Hf(NMe2)4 adsorbed on fluorinated bixbyite In2O3(111), with 3.4 bridging F per nm², coverage 0.56 per nm², intact | r2SCAN+rVV10 (remark: a bond of the surface opens) | shortest bond from adsorbate N to surface In 2.26 angstrom | shortest bond from adsorbate Hf to surface F 2.24 angstrom | shortest bond from adsorbate Hf to surface O 2.19 angstrom | largest Hf-N bond length change upon adsorption 0.261 angstrom | largest C-N bond length change upon adsorption 0.034 angstrom | largest C-H bond length change upon adsorption -0.011 angstrom